DFT results

[PET-OMAD-S (machine-learned potential)] CsAsH [C2/m] (remark: without LO-TO splitting): highest zone-center phonon = 1930 cm-1
[DFT-r2SCAN] As5 P1 Y6 [C2/m, No. 12], Vac_{As}× (site 1 of 3), calculated in a cell of 36 atoms: mean outward shift of the defect site's first shell of neighbours = 0.056 Å, largest shift of a host atom = 0.067 Å
[vdW-DF-cx] Al1 Co1 Hf1 Ir1 [F4̄3m, No. 216], (110) facet, d_slab = 8.7 Å: density of states within about 0.2 eV of the Fermi level = 0.594 states/eV per atom, largest spin moment on one atom = 0.001 μB
[DFT-r2SCAN] Al6 Pt2 Ta1 Ti3 [Imm2, No. 44], Vac_{Al}× (site 2 of 6), calculated in a cell of 24 atoms: mean outward shift of the defect site's first shell of neighbours = -0.019 Å, largest shift of a host atom = 0.212 Å
[DFT-HSE06] Mg1 S2 Te2 Zn3 [Pm, No. 6], Se_{S} (next to 1 Mg and 3 Zn), substitution level 1/8: substitution energy = 0.12 eV
[r2SCAN+rVV10] F2 Mg1 Mn1 O8 P2 V1 [P1̄, No. 2], Va_{P}×, calculated in a cell of 30 atoms (remark: doubtful: the result may have an error that comes from the set-up or the analysis): largest spin moment on one atom = 3.052 μB
[DFT-HSE06] Au1 Br6 Cs2 Mn1 [I4/mmm, No. 139], (100) facet, d_slab = 3.9 Å: surface energy = 0.09 J/m2
[PBEsol+DMFT] Cr1 F6 Ge2 [P1̄, No. 2], Vac_{F}× (site 2 of 3), calculated in a cell of 36 atoms: largest lasting moment of a d shell in the paramagnet = 3.935 μB, largest instantaneous moment of a d shell = 3.960 μB